We ran PBEsol ΔSCF on HSE06 geometries on a Zr atom (bonded to 5 O at 1.94 to 2.24 Å and 1 Si at 2.88 Å; 2.0 Å from the defect's centre; 1.3 Å into the amorphous ZrO2 from the interface) at an O vacancy (charge 0; 0.3 Å into the amorphous ZrO2 from the interface) in a stack of ZrO<sub>2</sub> on SiO<sub>2</sub> (both amorphous) (remark: atoms' shifts narrowly missed their lab check; one small model of the interface) and found that its Zr 3d CLS vs. mean BE inside defect-free a-ZrO<sub>2</sub> is -0.45 eV, its initial-state contribution to the Zr 3d core-level shift relative to the mean line position inside defect-free amorphous ZrO<sub>2</sub> is -0.41 eV and its final-state term in ΔE<sub>B</sub>(Zr 3d), taking the interior mean of the defect-free amorphous ZrO<sub>2</sub> as zero is -0.04 eV.